Computed values

monoclinic HfO2, complex formed by a Ca dopant on a Hf site and a N dopant on an O site, charge +3, at a 3-fold site of O, C1 symmetry, local vibrational mode: the highest of 2; r2SCAN (remark: its lab check passed, but had no case like this; the structure may be metastable in r2SCAN); ν_harm(¹⁵N) − ν_harm(¹⁴N) for isotopic substitution of the defect N: -22.1 cm-1